1. La2FeTe4 in P-1: r²SCAN+rVV10 V/N 33.7 A^3/atom